crystal & case & method & remark & result \\
\hline
two-atom system of uncharged Cu and Os in free space & lowest electronic state found, relative to the separated-atom limit & scalar-relativistic Hartree-Fock & not checked against measurements; lacks spin-orbit coupling, which matters here & V(r = 1.6 Å) 11.81 eV; V(r = 1.8 Å) 5.289 eV; V(r = 2 Å) 2.112 eV; V(r = 2.2 Å) 0.771 eV \\
two-atom system of uncharged Ge and Zr in free space & lowest electronic state found, relative to the separated-atom limit & scalar-relativistic MP2 & not checked against measurements & V(r = 0.9 Å) 229.4 eV; V(r = 1 Å) 148.4 eV; V(r = 1.1 Å) 96.80 eV; V(r = 1.2 Å) 63.16 eV; V(r = 1.3 Å) 41.15 eV; V(r = 1.5 Å) 16.38 eV \\
two-atom system of uncharged Cl and Ti in free space & lowest electronic state found, relative to the separated-atom limit & scalar-relativistic ωB97M-V & not checked against measurements & V(r = 0.5 Å) 822.7 eV; V(r = 0.6 Å) 493.8 eV; V(r = 0.7 Å) 311.8 eV; V(r = 0.8 Å) 191.7 eV; V(r = 0.9 Å) 116.9 eV; V(r = 1 Å) 74.18 eV \\
two-atom system of uncharged V and Ga in free space & lowest electronic state found, relative to the separated-atom limit & scalar-relativistic MP2 & not checked against measurements; less sure, as one determinant describes the pair poorly & V(r = 1.5 Å) 10.48 eV \\
two-atom system of uncharged K and V in free space & lowest electronic state found, relative to the separated-atom limit & scalar-relativistic LDA & not checked against measurements & V(r = 0.2 Å) 8385.8 eV; V(r = 0.25 Å) 5309.5 eV; V(r = 0.3 Å) 3483.8 eV; V(r = 0.35 Å) 2373.7 eV; V(r = 0.4 Å) 1659.9 eV; V(r = 0.45 Å) 1194.3 eV \\
an isolated pair of neutral S and Ar atoms & lowest electronic state found, relative to the separate atoms & scalar-relativistic r2SCAN & not checked against measurements & V(r = 1.6 Å) 5.562 eV; V(r = 1.8 Å) 2.650 eV; V(r = 2 Å) 1.640 eV; V(r = 2.2 Å) 1.389 eV; V(r = 2.4 Å) 0.715 eV; V(r = 2.6 Å) 0.337 eV \\
two-atom system of uncharged Li and Sb in free space & lowest electronic state found, relative to the separated-atom limit & scalar-relativistic MP2 & not checked against measurements & V(r = 0.35 Å) 893.4 eV; V(r = 0.4 Å) 636.7 eV; V(r = 0.45 Å) 469.9 eV; V(r = 0.5 Å) 357.3 eV; V(r = 0.6 Å) 217.2 eV; V(r = 0.7 Å) 134.0 eV \\
two-atom system of uncharged Sc and Te in free space & lowest electronic state found, relative to the separated-atom limit & scalar-relativistic LDA & not checked against measurements & V(r = 1.2 Å) 76.81 eV; V(r = 1.3 Å) 51.04 eV; V(r = 1.4 Å) 33.89 eV; V(r = 1.5 Å) 22.20 eV; V(r = 1.6 Å) 13.65 eV; V(r = 1.8 Å) 3.178 eV \\
an isolated pair of neutral Ru and La atoms & lowest electronic state found, relative to the separate atoms & scalar-relativistic CCSD(T) & not checked against measurements & V(r = 1.2 Å) 94.03 eV; V(r = 1.3 Å) 55.34 eV; V(r = 1.4 Å) 31.24 eV; V(r = 1.5 Å) 16.14 eV; V(r = 1.6 Å) 6.733 eV \\
two-atom system of uncharged Kr and Pt in free space & lowest electronic state found, relative to the separated-atom limit & scalar-relativistic CCSD(T) & not checked against measurements & V(r = 0.5 Å) 3304.3 eV; V(r = 0.6 Å) 1749.5 eV; V(r = 0.7 Å) 1006.0 eV; V(r = 0.8 Å) 608.3 eV; V(r = 0.9 Å) 373.6 eV; V(r = 1 Å) 230.9 eV \\
two-atom system of uncharged Be and Zn in free space & lowest electronic state found, relative to the separated-atom limit & scalar-relativistic r2SCAN & not checked against measurements & V(r = 0.35 Å) 681.8 eV; V(r = 0.4 Å) 491.6 eV; V(r = 0.45 Å) 364.1 eV; V(r = 0.5 Å) 272.8 eV; V(r = 0.6 Å) 154.9 eV; V(r = 0.7 Å) 90.28 eV \\
two-atom system of uncharged Y and W in free space & lowest electronic state found, relative to the separated-atom limit & scalar-relativistic Hartree-Fock & not checked against measurements; lacks spin-orbit coupling, which matters here & V(r = 1.1 Å) 145.8 eV; V(r = 1.2 Å) 93.81 eV; V(r = 1.3 Å) 60.74 eV; V(r = 1.4 Å) 39.44 eV; V(r = 1.5 Å) 25.79 eV; V(r = 1.6 Å) 16.62 eV \\
two-atom system of uncharged Mo and In in free space & lowest electronic state found, relative to the separated-atom limit & scalar-relativistic PBE0 & not checked against measurements & V(r = 0.8 Å) 585.2 eV; V(r = 0.9 Å) 357.2 eV; V(r = 1 Å) 227.5 eV; V(r = 1.1 Å) 149.8 eV; V(r = 1.2 Å) 100.5 eV; V(r = 1.3 Å) 68.08 eV \\
two-atom system of uncharged Y and Ag in free space & lowest electronic state found, relative to the separated-atom limit & scalar-relativistic CCSD(T) & not checked against measurements & V(r = 0.4 Å) 5219.6 eV; V(r = 0.45 Å) 3674.0 eV; V(r = 0.5 Å) 2668.5 eV; V(r = 0.6 Å) 1523.0 eV; V(r = 0.7 Å) 914.4 eV; V(r = 0.8 Å) 547.7 eV \\
two-atom system of uncharged Cd and Lu in free space & lowest electronic state found, relative to the separated-atom limit & scalar-relativistic r2SCAN & not checked against measurements & V(r = 0.9 Å) 396.4 eV; V(r = 1 Å) 245.2 eV; V(r = 1.1 Å) 156.6 eV; V(r = 1.2 Å) 102.4 eV; V(r = 1.3 Å) 67.86 eV; V(r = 1.4 Å) 45.41 eV \\
two-atom system of uncharged K and Mn in free space & lowest electronic state found, relative to the separated-atom limit & scalar-relativistic MP2 & not checked against measurements & V(r = 1.1 Å) 46.71 eV; V(r = 1.2 Å) 30.91 eV; V(r = 1.3 Å) 20.84 eV; V(r = 1.4 Å) 14.71 eV; V(r = 1.5 Å) 10.45 eV; V(r = 1.6 Å) 7.984 eV \\